formula	space group	case	functional	remark	result
wurtzite GaN	P63mc	Sc on Ga's site next to interstitial N, in its lowest form at each charge	r2SCAN	not checked against measurements	algebraically smallest eigenvalue of P_ij, the elastic dipole tensor, in the +1 charge state with E_F at the valence-band edge (positive if the crystal expands) 10.9 eV; intermediate principal component of the defect elastic dipole in charge state +1, Fermi energy at the valence-band maximum, positive for a defect that expands the host 22.1 eV; maximum principal elastic dipole, charge +1, E_F − E_VBM = 0 (positive for expansion) 31.4 eV
4H-CSi	-	titanium-on-silicon substitution complexed with a vacancy on the silicon sublattice (Ti_Si–V_Si), global-minimum configuration found for each charge state	DD-r2SCAN	not checked against measurements	algebraically smallest eigenvalue of P_ij, the elastic dipole tensor, in the -3 charge state with E_F at the valence-band edge (positive if the crystal expands) 8.9 eV; intermediate principal component of the defect elastic dipole in charge state -3, Fermi energy at the valence-band maximum, positive for a defect that expands the host 13.9 eV; maximum principal elastic dipole, charge -3, E_F − E_VBM = 0 (positive for expansion) 15.5 eV
alpha-Al2O3	R-3c	Ge on Al's site next to La on Al's site, in its lowest form at each charge	r2SCAN	not checked against measurements	algebraically smallest eigenvalue of P_ij, the elastic dipole tensor, in the +1 charge state with E_F at the valence-band edge (positive if the crystal expands) 25.7 eV; intermediate principal component of the defect elastic dipole in charge state +1, Fermi energy at the valence-band maximum, positive for a defect that expands the host 34.3 eV; maximum principal elastic dipole, charge +1, E_F − E_VBM = 0 (positive for expansion) 34.3 eV